DFT results

| formula | space group | case | theory | calculated band gap [eV] |
|---|---|---|---|---|
| monoclinic ZnWO4 | P2/c, no. 13 | - | HSE06@PBE | 4.6 |
| monoclinic In2GaAl2P5(010) surface | Cm, no. 8 | slab thickness = 4.0 Å | WC | 2.0 |